Simulation summary

formula; case; method; remark; K_VRH [GPa]; Hill-averaged shear modulus [GPa]
HfO₂, tetragonal, S.G. P42/nmc, cation sites 3.12% Si and 3.12% Ti; unstressed, disorder represented by a single Hf₃₀SiTiO₆₄ quasirandom cell; r2SCAN+rVV10; "not checked against measurements; the tetragonal cell is distorted, and is tetragonal only on average"; 213; 46
Pca2₁ Hf₀.₅Zr₀.₅O₂ with 6.25% Zn on cation sites, compensated by vacancies on 3.12% of O sites; unstressed, disorder represented by a single Hf₁₅Zr₁₅Zn₂O₆₂ quasirandom cell; DFT (LDA); not checked against measurements; 216; 95
Sn-doped monoclinic ZrO₂ (P21/c) with 3.12% of cation sites doped and uncompensated O vacancies on 1.56% of O sites; unstressed, disorder represented by a single Zr₃₁SnO₆₃ quasirandom cell; r2SCAN+rVV10; not checked against measurements; 155; 89
polar orthorhombic (Pca21) ZrO₂ with Ga on 3.12% of the cation sites and Nb on 3.12% of the cation sites; unstressed, disorder represented by a single Zr₃₀GaNbO₆₄ quasirandom cell; DFT-r2SCAN; not checked against measurements; 192; 101
polar orthorhombic (Pca21) Hf0.5Zr0.5O2 with Gd on 6.25% of the cation sites and Ta on 6.25% of the cation sites; stress-free, one quasi-random Hf14Zr14Gd2Ta2O64 cell; DFT (LDA); not checked against measurements; 227; 111
polar orthorhombic (Pca21) ZrO₂ with La on 12.5% of the cation sites and Nb on 12.5% of the cation sites; unstressed, disorder represented by a single Zr₂₄La₄Nb₄O₆₄ quasirandom cell; DFT-PBEsol; "not checked against measurements; the polar phase is strongly distorted; uncertain, as one strain is very soft"; 120; 38
cadmium-doped HfO₂, monoclinic P21/c polymorph, 6.25% cation-site substitution, 3.12% of O sites vacant as compensation; unstressed, disorder represented by a single Hf₃₀Cd₂O₆₂ quasirandom cell; r2SCAN+rVV10; not checked against measurements; 207; 94
HfO₂:Si,Ce (6.25 and 6.25 cat%, respectively) in the monoclinic P21/c phase; unstressed, disorder represented by a single Hf₂₈Si₂Ce₂O₆₄ quasirandom cell; r2SCAN+rVV10; not checked against measurements; 189; 86
Pca2₁ Hf₀.₇₅Zr₀.₂₅O₂ with 12.5% Al on cation sites, compensated by vacancies on 3.12% of O sites; unstressed, disorder represented by a single Hf₂₁Zr₇Al₄O₆₂ quasirandom cell; DFT (LDA); "not checked against measurements; uncertain, as one strain is very soft"; 183; 89
lead-doped HfO₂, monoclinic P21/c polymorph, 9.38% cation-site substitution, 4.69% of O sites vacant as compensation; unstressed, disorder represented by a single Hf₂₉Pb₃O₆₁ quasirandom cell; r2SCAN+rVV10; not checked against measurements; 148; 86
Pca2_1 HfO₂:(Y,Ce) with 12.5% Y and 6.25% Ce on the cation sublattice and 3.12% charge-compensating V_O on the O sublattice; unstressed, disorder represented by a single Hf₂₆Y₄Ce₂O₆₂ quasirandom cell; DFT-PBEsol; "not checked against measurements; the polar phase is strongly distorted"; 208; 84
tetragonal (P42/nmc) Hf0.5Zr0.5O2 with Lu on 18.8% of the cation sites and compensating vacancies on 4.69% of the O sites; stress-free, one quasi-random Hf13Zr13Lu6O61 cell; r2SCAN+rVV10; "not checked against measurements; nearer to cubic than to tetragonal"; 193; 71
Pca2₁ Hf₀.₅Zr₀.₅O₂ with 18.8% Bi on cation sites, compensated by vacancies on 4.69% of O sites; unstressed, disorder represented by a single Hf₁₃Zr₁₃Bi₆O₆₁ quasirandom cell; DFT-PBEsol; "not checked against measurements; the polar phase is strongly distorted; uncertain, as one strain is very soft"; 178; 67
polar Pca2₁ phase of HfO₂ with 12.5 cat.% Sc and F on 6.25% of anion sites; unstressed, disorder represented by a single Hf₂₈Sc₄O₆₀F₄ quasirandom cell; DFT-PBEsol; not checked against measurements; 209; 106
Pca2₁ HfO₂ with 6.25% Mg on cation sites, compensated by vacancies on 3.12% of O sites; unstressed, disorder represented by a single Hf₃₀Mg₂O₆₂ quasirandom cell; DFT-r2SCAN; not checked against measurements; 211; 103
m-phase ZrO₂ (P21/c) with a tin content of 12.5% of all cations; unstressed, disorder represented by a single Zr₂₈Sn₄O₆₄ quasirandom cell; r2SCAN+rVV10; not checked against measurements; 161; 83